K₂Li₄BiAs (No. 25) was studied in Hartree-Fock, where its volume per atom equals 28.6 Å3/atom. Within BLYP, YNiCuSi₂ (No. 119) is found to have a volume per atom of 16.2 Å3/atom.